Calculated properties

When the O–H complex (O_{N}–H_{i}) in c-boron nitride (charge +1, spin 1/2, about C3v symmetry, nucleus: B with 1 H at 1.22 Å and 3 N at 1.51 Å, 1.22 Å from the atom with the most spin) is calculated with DD-PBE0 on HSE06 geometries (remark: this charge is never the stable one), the isotropic component of the boron-11 hyperfine interaction is 63.9 MHz, the ¹¹B anisotropic hyperfine constant b (A∥ = a + 2b) is 41.0 MHz, the CQ(¹¹B) is 0.24 MHz and the atomic spin population (Voronoi partitioning) is 0.262 electrons.